- Zn2Mo3O8 (P63mc, no. 186), As on the O site (next to 2 Mo and 1 Zn), on 1 of 16 sublattice sites: r²SCAN (remark: doubtful: the reference from which the result counts may be unsound) change in volume per atom 0.754 %
- rock-salt stannous selenide, B on the Sn site, on 1 of 16 sublattice sites: r²SCAN (remark: doubtful) change in volume per atom 3.381 %
- In3Se2S (C2/m, no. 12), P on the S site, on 1 of 6 sublattice sites: r2SCAN+D3(BJ) (remark: doubtful: the cells may differ in a second way, such as a distortion that only some of them made, so their differences needn't come from the stated change) change in volume per atom -2.610 %
- MgCu9Sn2 (R-3m, no. 166), Zn on the Cu site (site 1 of 3), doped with 11.1% zinc: r²SCAN change in volume per atom 2.031 %
- α-molybdenum diboride, Li on the Mo site, on 1 of 18 sublattice sites: r²SCAN change in volume per atom -0.619 %
- Mg6ZnGa (I4/mmm, no. 139), Li on the Ga site, on 1 of 5 sublattice sites: r²SCAN change in volume per atom -0.011 %
- L12-ordered Fe3Pt, Sn on the Fe site, on 1 of 24 sublattice sites: r²SCAN (remark: doubtful: the cells may differ in a second way, such as a distortion that only some of them made, so their differences needn't come from the stated change) change in volume per atom 1.926 %
- epsilon-FeSi (P213), Zn substituting for Si, 1 in 16: r²SCAN (remark: doubtful: the cells may be in different spin or electronic states, so their differences needn't come from the stated change) change in volume per atom 3.853 %
- diarsenic pentasulfide (As2S5) (Fdd2, no. 43), Te on the S site (next to 2 As), doped with 10% tellurium: HSE (remark: doubtful) change in volume per atom 3.507 %
- β-gallium monosulfide, Pb on the Ga site, doped with 25% lead: r2SCAN+D3(BJ) (remark: doubtful) change in volume per atom 6.209 %
- tetragonal dichromium boride, Cl on the B site, doped with 25% chlorine: r²SCAN (remark: doubtful) change in volume per atom 5.283 %
- FeZrF6 (Fm-3m), Bi substituting for Zr, 1 in 4: r²SCAN (remark: doubtful: the cells may differ in a second way, such as a distortion that only some of them made, so their differences needn't come from the stated change) change in volume per atom -7.099 %
- Mn2CoGe (F-43m, no. 216), Rh on the Co site, on 1 of 8 sublattice sites: r²SCAN (remark: doubtful: the cells may be in different spin or electronic states, so their differences needn't come from the stated change) change in volume per atom -0.875 %
- W2CrSe4Te2 (P3m1, no. 156), Bi on the Se site (site 1 of 4), on 1 of 16 sublattice sites: r2SCAN+rVV10 (remark: doubtful) change in volume per atom 3.796 %
- EuFe4Sb12 (Im-3, no. 204), Cr on the Fe site, on 1 of 8 sublattice sites: GGA-PBEsol (remark: not the ground state; doubtful: the cells may be in different spin or electronic states, so their differences needn't come from the stated change) change in volume per atom 1.314 %
- Cs5CuAs2 (R-3m, no. 166), Ba on the Cs site (14-fold site), on 1 of 20 sublattice sites: HSE change in volume per atom 4.155 %
- antiperovskite Ca3SnO (Pm-3m, no. 221), Bi on the Ca site, on 1 of 21 sublattice sites: r²SCAN change in volume per atom 1.647 %
- CuSbF6 (Fm-3m), Bi substituting for Sb, 1 in 4: r²SCAN (remark: doubtful: the cells may differ in a second way, such as a distortion that only some of them made, so their differences needn't come from the stated change) change in volume per atom -12.25 %
- BaPdI4O12 (P1, no. 1), Sn on the I site (site 3 of 4), doped with 25% tin: GGA-PBEsol (remark: doubtful) change in volume per atom -5.579 %
- Pd9NiSn2 (P4/mmm, no. 123), Cd on the Pd site (site 2 of 4), doped with 5.56% cadmium: GGA-PBEsol (remark: doubtful) change in volume per atom 1.620 %
- Ni5GeS2 (I4/mmm, no. 139), Br on the S site, on 1 of 8 sublattice sites: r2SCAN+rVV10 (remark: doubtful: the cells may be in different spin or electronic states, so their differences needn't come from the stated change) change in volume per atom 2.731 %
- HfV2MoO6 (R3, no. 146), Ta on the vanadium site (site 1 of 2), on 1 of 8 sublattice sites: r²SCAN (remark: doubtful) change in volume per atom 5.615 %
- MgLaZnIn (F-43m, no. 216), Ga on the Zn site, on 1 of 8 sublattice sites: r²SCAN (remark: doubtful: the k-mesh, or the interpolation on it, may be too coarse) change in volume per atom 0.516 %
- YbBr2 (Pbca), Cl substituting for Br (4-fold site), 1 in 16: HSE change in volume per atom -1.016 %